rSCAN gives CoNiCu2 in P3m1 (-3% biaxial strain in the (0001) plane) a magnetic moment of 0.61 μB per atom.